DFT results

Compound & Symmetry & Case & Method & Result \\
\hline
InAgPt6 & No. 123 & Mg substituting for Ag, site fraction 1/4 & HSE06 hybrid DFT & density of states within about 0.4 eV of the Fermi level 0.663 states/eV per atom \\
chalcopyrite InAgTe2 & - & Fe substituting for Ag, site fraction 1/8 & r2SCAN meta-GGA & net spin moment of the cell 3.074 μB; largest spin moment on one atom 2.977 μB \\
Sn2Ir2Ba & No. 70 & (010) slab, 5.8 Å slab & GGA-PBEsol & work function 3.74 eV \\
IrSc3O6 & No. 148 & Ca substituting for Sc, site fraction 1/12 & r2SCAN meta-GGA & net spin moment of the cell 1 μB; largest spin moment on one atom 0.387 μB \\
Al3Ag4 & No. 139 & (001) slab, 13.9 Å slab & LDA (VWN) & computed band gap 0.00 eV \\
CsHO & Cmc21 & - & HSE06+BSE & refractive index at 589 nm with excitons 1.788 \\
InNbTi2 & No. 123 & (110) slab, 4.7 Å slab & HSE06 hybrid DFT & work function 4.55 eV \\
Pd3In & P63/mmc & (10-10) surface, 9.8 Å film & r²SCAN+SOC & work function 4.68 eV \\